First-principles data

Task: estimate the r2SCAN result for an In atom (bonded to 5 O; to 6 O without the defect; 2.88 Å from the defect) at interstitial H (charge -1; as H on metal; nearest metals In at 1.9 Å, In at 2.1 Å, In at 2.9 Å, In at 3.3 Å and In at 3.4 Å) in In2O3 (amorphous) (remark: not checked against measurements; a learned potential made the glass; usually not the lowest form at this charge; without the cell's charged background, about 0.2 eV higher per unit of positive charge; with the core hole its sign may differ).
Answer: initial-state In 1s binding-energy shift (relative to its element's mean in the defect-free film) 0.11 eV and initial-state In 1s binding-energy shift (relative to the same atom without the defect) -0.13 eV

Q: What does r2SCAN give for an In atom (bonded to 5 O and 1 H; to 6 O without the defect; 2.24 Å from the defect) at an O vacancy holding one H (charge -1; as H on metal; the missing O was bonded to 2 In and 1 Ga; nearest metals Ga at 1.9 Å, In at 2.3 Å, In at 2.5 Å, In at 3.6 Å and Ga at 3.7 Å) in non-crystalline In-Ga oxide of metal composition In:Ga = 1:1 (remark: not checked against measurements; a learned potential made the glass; it may ionize in a larger cell; metals trap two of the electrons, and in HSE06 such forms are almost never as stable as charge +1; without the cell's charged background, about 0.2 eV higher per unit of positive charge; with the core hole its sign may differ)?
A: The initial-state In 1s binding-energy shift (relative to its element's mean in the defect-free film) is 0.56 eV and the initial-state In 1s binding-energy shift (relative to the same atom without the defect) is 0.40 eV.

Q: What does r2SCAN give for an In atom (bonded to 5 O; 3.07 Å from the defect) at an O vacancy with one H 2.1 Å away (charge -1; as H on metal; the missing O was bonded to 2 Ga and 1 Zn; the metals nearest to the vacant site are Ga at 1.4 Å, Ga at 1.4 Å, Zn at 2.1 Å, In at 3.1 Å and Zn at 3.1 Å) in amorphous oxide with a metal composition of In:Ga:Zn = 1:1:2 (remark: not checked against measurements; a learned potential made the glass; metals trap two of the electrons, and in HSE06 such forms are almost never as stable as charge +1; without the cell's charged background, about 0.2 eV higher per unit of positive charge; with the core hole its sign may differ)?
A: The initial-state In 1s binding-energy shift (relative to its element's mean in the defect-free film) is 0.15 eV and the initial-state In 1s binding-energy shift (relative to the same atom without the defect) is 0.10 eV.

Q: What does r2SCAN give for an In atom (bonded to 6 O; to 5 O without the defect; 3.34 Å from the defect) at interstitial H (charge -1; as H on metal; nearest metals Ga at 1.6 Å, Zn at 1.9 Å, Zn at 3.1 Å, In at 3.2 Å and In at 3.3 Å) in amorphous oxide with a metal composition of In:Ga:Zn = 2:1:3 (remark: not checked against measurements; a learned potential made the glass; usually not the lowest form at this charge; includes a lasting rearrangement of the glass; without the cell's charged background, about 0.2 eV higher per unit of positive charge; with the core hole its sign may differ)?
A: The initial-state In 1s binding-energy shift (relative to its element's mean in the defect-free film) is 0.00 eV and the initial-state In 1s binding-energy shift (relative to the same atom without the defect) is -0.31 eV.

Q: What does r2SCAN give for an In atom (bonded to 6 O; to 5 O without the defect; 2.45 Å from the defect) at interstitial H (charge -1; as a hydroxyl; nearest metals Zn at 2.3 Å, In at 2.4 Å, In at 2.5 Å, In at 3.0 Å and In at 3.2 Å) in amorphous In-Ga-Zn oxide (In:Ga:Zn = 3:1:1) (remark: not checked against measurements; a learned potential made the glass; it may ionize in a larger cell; metals trap two of the electrons, and in HSE06 such forms are almost never as stable as charge +1; without the cell's charged background, about 0.2 eV higher per unit of positive charge; with the core hole its sign may differ)?
A: The initial-state In 1s binding-energy shift (relative to its element's mean in the defect-free film) is -0.30 eV and the initial-state In 1s binding-energy shift (relative to the same atom without the defect) is -0.24 eV.

Task: estimate the r2SCAN result for an In atom (bonded to 5 O; 3.17 Å from the defect) at an O vacancy holding two H (charge +2; as one H on metal and a hydroxyl; the missing O was bonded to 1 In and 2 Zn; nearest metals Zn at 1.9 Å, Zn at 2.0 Å, In at 2.2 Å, Zn at 2.7 Å and Zn at 3.1 Å) in amorphous oxide with a metal composition of In:Ga:Zn = 5:1:6 (remark: not checked against measurements; a learned potential made the glass; without the cell's charged background, about 0.2 eV higher per unit of positive charge; with the core hole its sign may differ).
Answer: initial-state In 1s binding-energy shift (relative to its element's mean in the defect-free film) -0.17 eV and initial-state In 1s binding-energy shift (relative to the same atom without the defect) 0.19 eV

Task: estimate the r2SCAN result for an In atom (bonded to 6 O; 3.22 Å from the defect) at an O vacancy holding two H (charge +2; as one H on metal and a hydroxyl; the missing O was bonded to 3 In and 1 Zn; nearest metals In at 2.1 Å, In at 2.3 Å, Zn at 2.3 Å, In at 2.6 Å and Ga at 3.3 Å) in amorphous In-Ga-Zn oxide (In:Ga:Zn = 4:1:1) (remark: not checked against measurements; a learned potential made the glass; without the cell's charged background, about 0.2 eV higher per unit of positive charge; with the core hole its sign may differ).
Answer: initial-state In 1s binding-energy shift (relative to its element's mean in the defect-free film) 0.33 eV and initial-state In 1s binding-energy shift (relative to the same atom without the defect) 0.11 eV

Task: estimate the r2SCAN result for an In atom (neighbours O at 2.03, 2.04, 2.11, 2.16 and 2.19 Å; nearest metal In at 3.13 Å) in non-crystalline In-Ga oxide of metal composition In:Ga = 2:1 (defect-free, quenched sample 4) (remark: not checked against measurements; a learned potential made the glass).
Answer: initial-state In 1s binding-energy shift (relative to its element's mean in the defect-free film) -0.43 eV

Task: estimate the r2SCAN result for an In atom (bonded to 5 O; to 6 O without the defect; 2.75 Å from the defect) at an O vacancy holding two H (charge 0; as two H on metals; the missing O was bonded to 4 In; nearest metals In at 2.1 Å, In at 2.3 Å, In at 2.4 Å, In at 2.8 Å and Zn at 3.7 Å) in amorphous In-Zn oxide (In:Zn = 2:1) (remark: not checked against measurements; a learned potential made the glass; with the core hole its sign may differ).
Answer: initial-state In 1s binding-energy shift (relative to its element's mean in the defect-free film) 0.02 eV and initial-state In 1s binding-energy shift (relative to the same atom without the defect) 0.00 eV

Task: estimate the r2SCAN result for an In atom (bonded to 5 O; 2.67 Å from the defect) at interstitial H (charge +1; as a hydroxyl; nearest metals Zn at 2.4 Å, Ga at 2.5 Å, Ga at 2.5 Å, In at 2.7 Å and In at 2.8 Å) in amorphous In-Ga-Zn oxide (In:Ga:Zn = 1:4:1) (remark: not checked against measurements; a learned potential made the glass; without the cell's charged background, about 0.2 eV higher per unit of positive charge; with the core hole its sign may differ).
Answer: initial-state In 1s binding-energy shift (relative to its element's mean in the defect-free film) 0.06 eV and initial-state In 1s binding-energy shift (relative to the same atom without the defect) 0.37 eV

Task: estimate the r2SCAN result for an In atom (bonded to 6 O; 2.47 Å from the defect) at interstitial H (charge -1; as a hydroxyl; nearest metals In at 2.5 Å, In at 2.5 Å, In at 2.5 Å, Ga at 2.9 Å and Ga at 3.1 Å) in non-crystalline In-Ga oxide of metal composition In:Ga = 1:2 (remark: not checked against measurements; a learned potential made the glass; metals trap two of the electrons, and in HSE06 such forms are almost never as stable as charge +1; includes a lasting rearrangement of the glass; without the cell's charged background, about 0.2 eV higher per unit of positive charge; with the core hole its sign may differ).
Answer: initial-state In 1s binding-energy shift (relative to its element's mean in the defect-free film) -0.01 eV and initial-state In 1s binding-energy shift (relative to the same atom without the defect) -0.01 eV

Q: What does r2SCAN give for an In atom (bonded to 6 O; 3.75 Å from the defect) at an O vacancy (charge 0; the missing O was bonded to 1 In, 1 Ga and 1 Zn; nearest metals Zn at 1.6 Å, Ga at 1.6 Å, In at 2.2 Å, Ga at 3.2 Å and Ga at 3.7 Å) in amorphous oxide with a metal composition of In:Ga:Zn = 3:2:1 (remark: not checked against measurements; a learned potential made the glass; with the core hole its sign may differ)?
A: The initial-state In 1s binding-energy shift (relative to its element's mean in the defect-free film) is -0.20 eV and the initial-state In 1s binding-energy shift (relative to the same atom without the defect) is -0.34 eV.

Task: estimate the r2SCAN result for an In atom (with a share of the trapped electrons; neighbours O at 2.18, 2.19, 2.19, 2.21 and 2.53 Å; nearest metal In at 2.86 Å; 3.7 Å from the defect) at interstitial H (charge -1; as a hydroxyl; nearest metals Ga at 2.5 Å, Ga at 2.6 Å, Ga at 2.8 Å, Ga at 3.0 Å and Ga at 3.2 Å) in non-crystalline In-Ga oxide of metal composition In:Ga = 1:5 (remark: not checked against measurements; a learned potential made the glass; metals trap two of the electrons, and in HSE06 such forms are almost never as stable as charge +1; includes a lasting rearrangement of the glass; without the cell's charged background, about 0.2 eV higher per unit of positive charge; with the core hole its sign may differ).
Answer: initial-state In 1s binding-energy shift (relative to its element's mean in the defect-free film) 0.17 eV and initial-state In 1s binding-energy shift (relative to the same atom without the defect) -0.01 eV

Task: estimate the r2SCAN result for an In atom (bonded to 6 O; to 5 O without the defect; 2.70 Å from the defect) at interstitial H (charge -1; as a hydroxyl; nearest metals Zn at 2.6 Å, Zn at 2.7 Å, In at 2.7 Å, Ga at 3.0 Å and Zn at 3.2 Å) in amorphous In-Ga-Zn oxide (In:Ga:Zn = 2:1:2) (remark: not checked against measurements; a learned potential made the glass; it may ionize in a larger cell; metals trap two of the electrons, and in HSE06 such forms are almost never as stable as charge +1; includes a lasting rearrangement of the glass; without the cell's charged background, about 0.2 eV higher per unit of positive charge; with the core hole its sign may differ).
Answer: initial-state In 1s binding-energy shift (relative to its element's mean in the defect-free film) -0.14 eV and initial-state In 1s binding-energy shift (relative to the same atom without the defect) -0.30 eV

Task: estimate the r2SCAN result for an In atom (neighbours O at 2.07, 2.11, 2.11, 2.21 and 2.47 Å; nearest metal In at 3.05 Å; 2.14 Å from the defect) at an O vacancy (charge +2; the missing O was bonded to 3 In; nearest metals In at 2.1 Å, In at 2.1 Å, In at 2.7 Å, Zn at 3.0 Å and In at 3.8 Å) in non-crystalline In-Zn oxide of metal composition In:Zn = 5:1 (remark: not checked against measurements; a learned potential made the glass; without the cell's charged background, about 0.2 eV higher per unit of positive charge; with the core hole its sign may differ).
Answer: initial-state In 1s binding-energy shift (relative to its element's mean in the defect-free film) 0.68 eV and initial-state In 1s binding-energy shift (relative to the same atom without the defect) 0.48 eV

Q: What does r2SCAN give for an In atom (bonded to 6 O; 2.56 Å from the defect) at interstitial H (charge -1; as a hydroxyl; nearest metals Zn at 2.3 Å, Zn at 2.5 Å, In at 2.6 Å, In at 2.6 Å and In at 2.8 Å) in non-crystalline In-Zn oxide of metal composition In:Zn = 1:2 (remark: not checked against measurements; a learned potential made the glass; it may ionize in a larger cell; metals trap two of the electrons, and in HSE06 such forms are almost never as stable as charge +1; includes a lasting rearrangement of the glass; without the cell's charged background, about 0.2 eV higher per unit of positive charge; with the core hole its sign may differ)?
A: The initial-state In 1s binding-energy shift (relative to its element's mean in the defect-free film) is -0.17 eV and the initial-state In 1s binding-energy shift (relative to the same atom without the defect) is -0.04 eV.